Computed values

Within HSE06 hybrid DFT, a complex of Si-site Mg and Si-site Ti (Mg$_{\mathrm{Si}}$–Ti$_{\mathrm{Si}}$) in β-silicon nitride (in its lowest form at each charge) (remark: not checked against measurements) is found to have a ΔE$_{form}$ at ε$_{vol}$ = -1.5% (hydrostatic), q = -2, E$_{F}$ at VBM of 408 meV, a ΔE$_{form}$ at ε$_{vol}$ = +1.5% (hydrostatic), q = -2, E$_{F}$ at VBM of -407 meV, a ΔE$_{form}$ (-2% biaxial strain, (001) plane, q = -2, E$_{F}$ at VBM) of 568 meV, a ΔE$_{form}$ (+2% biaxial strain, (001) plane, q = -2, E$_{F}$ at VBM) of -680 meV, a ΔE$_{form}$ (-1% strain, uniaxial stress ∥ [100], q = -2, E$_{F}$ at VBM, most stable orientation) of 52 meV and a ΔE$_{form}$ (+1% strain, uniaxial stress ∥ [100], q = -2, E$_{F}$ at VBM, most stable orientation) of -122 meV.

Within HSE06 on r2SCAN geometries, B_i at the C core of the vacancy-type Frank partial in hexagonal silicon carbide (SiC) (P6$_{3}$mc, No. 186) (4H polytype, Burgers vector 1/4[0001], line along ⟨11-20⟩, fault plane (0001), lowest core structure found, one defect per 12.3 Å of line) (remark: the same calculation in r2SCAN missed its lab check in Si; the clean core has a lower form, which was corrected for; the core shifts or is rebuilt, so it depends on the defects' spacing) is found to have a binding energy to the dislocation (positive = attractive) at a Fermi level 0.74 eV above the VBM of 4.20 eV and a binding energy to the dislocation (positive = attractive) at a Fermi level 2.27 eV above the VBM of 6.15 eV.

Within LAK on r2SCAN geometries, an O atom (bonded to 3 In and 1 Zn; 3.92 Å from the defect) at an O vacancy holding two H (charge 0; as two H on metals; the missing O was bonded to 4 In; nearest metals In at 2.1 Å, In at 2.3 Å, In at 2.4 Å, In at 2.8 Å and Zn at 3.7 Å) in a-InZnO (In:Zn = 2:1) (remark: such values missed their lab check; a learned potential made the glass; the sign means little, as η is near 1) is found to have a ¹⁷O QCC (C_Q) of -3.05 MHz.

Within r2SCAN+rVV10, a surface Hf atom (bonded to 5 O, and to N of the adsorbate; 1.1 Å below the adsorbate-free surface's top heavy atom) beside the adsorbed product of the step Hf(NMe2)3* → Hf(NMe2)2* + NMe2* (earlier: Hf(NMe2)4 dissociates at its bond to NMe2) on bare ($\bar{1}$11) surface of monoclinic HfO$_{2}$ (coverage 0.76 per nm²) (remark: the product may have lower forms) is found to have a minimum bond distance r$_{min}$(Hf–O) of 2.03 Å, a d$_{max}$(Hf–O) of 2.23 Å and a Hf–N(ads) bond length of 2.14 Å.

gaseous Zn(MeCp)2 (name: bis(methylcyclopentadienyl)zinc) was studied in G0W0@ωB97X-D3(BJ)//ωB97X-D3(BJ) (remark: not checked against measurements), where its ionization energy of occupied level 8, counted from the highest, degenerate levels grouped equals 12.5 eV, its ionization energy of occupied level 9, counted from the highest, degenerate levels grouped equals 12.9 eV, its ionization energy of occupied level 10, counted from the highest, degenerate levels grouped equals 13.5 eV, its ionization energy of occupied level 11, counted from the highest, degenerate levels grouped equals 13.6 eV, its ionization energy of occupied level 12, counted from the highest, degenerate levels grouped equals 14.2 eV and its ionization energy of occupied level 13, counted from the highest, degenerate levels grouped equals 14.6 eV.

Si self-diffusion along the Σ3 (111)[1-10] symmetric tilt grain boundary in diamond-cubic Si (charge 0) was studied in HSE06 hybrid DFT (remark: not checked against measurements; a filled level lies in the conduction band, so the defect's own charge may not be the cell's; not relaxed in its magnetic state), where its activation energy in the easiest direction minus the bulk value equals -0.24 eV.

a substrate-free ultrathin film of anatase-type TiO$_{2}$ (parent space group I41/amd, (101) orientation, 6 cation layers) (2×1 cell, bare, doped with 1 Ca for Ti and 1 O vacancy per 39 Å² cell, dopants in the outermost cation layer) was studied in r2SCAN+rVV10 (remark: not checked against measurements), where its solution energy (taking up rock-salt CaO and giving off rutile TiO2) equals 0.326 eV per Ca and its change in vacuum-level offset upon doping (face nearer the dopants minus far face) equals -1.49 eV.

An O atom (bonded to 3 Si at 1.74 to 1.78 Å; 4.4 Å from the defect's centre; 1.5 Å into the amorphous SiO2 from the SiO2/HfO2 interface nearest the channel's upper face) at an O vacancy (charge +2; 0.1 Å into the amorphous HfO2 from the SiO2/HfO2 interface nearest the channel's upper face) in a stack of Si(001)/SiO$_{2}$/HfO$_{2}$ stack was studied in HSE06 hybrid DFT (remark: one small model of the interface; includes a wider rearrangement of the stack; atoms move off their sites), where its IAO partial charge on O in the ground state equals -0.85 e.

An O atom (bonded to 3 In and 1 Zn at 2.00 to 2.23 Å) in In-Ga-Zn oxide (amorphous, 5:1:3 metal atomic ratio) (defect-free, quenched sample 6) was studied in LAK on r2SCAN geometries (remark: such values missed their lab check; a learned potential made the glass; the sign means little, as η is near 1), where its ¹⁷O QCC (C_Q) equals -1.34 MHz.

Zn/W co-substituted Pca2₁ Hf$_{0.5}$Zr$_{0.5}$O$_{2}$ (Zn on 3.12% of cation sites, W on 3.12% of cation sites) (stress-free, one quasi-random Hf15Zr15ZnWO64 cell, uniform polarization reversal with the polar and spacer layers swapping roles) was studied in r2SCAN meta-GGA (remark: not checked against measurements; another path to the same state is lower), where its polarization reversal barrier equals 49.6 meV per formula unit.

Within r2SCAN+rVV10, In_2/θ-TaN(0001) with 1 ML NH occupying the next N sites (lowest form found, unreacted with the surface) (remark: this method missed its lab check; the program warned about an electronic state; the slab's magnetism may be an artefact; an idealized termination) is found to have an energy per atom to break the cluster up completely into isolated adatoms on the surface of -0.15 eV, a detachment energy of one atom to an isolated adatom of -0.30 eV and a mean adsorption energy per atom relative to free atoms (positive = exothermic) of 1.99 eV.

Within optB88-vdW//rev-vdW-DF2, the reaction Si2H6* → 2 SiH3* on Ir(111) precovered with 2.5 Me-amd per nm² (1.61 nm² cell, Me-amd: N,N'-dimethylacetamidinate) (remark: the same calculation in rev-vdW-DF2 missed its lab check on clean surfaces' barriers; a bond is so stretched that an adsorbate may be little more than its pieces; the path may rise further; only an estimate, as no saddle converged) is found to have a reverse activation energy relative to the separately adsorbed products of 3.95 eV.